Computed values

One impact of a neutral 25 eV Ar atom on Si(100)-(2×1), with one H on each dimer atom, after 6.8 exchanges per nm² of H for Cl (incident along the normal, on a line that passes 1.95 Å from Cl 1.9 Å above the top and 1.23 Å from Si 2.5 Å below the top, slab at 0 K, depths below the host's highest atom, negative above it) was studied in r2SCAN molecular dynamics (remark: one trajectory, not a mean), where its distance from the projectile to its nearest atom (at 1.2 fs) equals 3.69 Å, its distance from the projectile to its nearest atom (at 7.1 fs) equals 3.15 Å, its distance from the projectile to its nearest atom (at 13 fs) equals 2.68 Å, its distance from the projectile to its nearest atom (at 19.1 fs) equals 2.31 Å, its distance from the projectile to its nearest atom (at 25.5 fs) equals 2.15 Å and its distance from the projectile to its nearest atom (at 32.3 fs) equals 2.28 Å.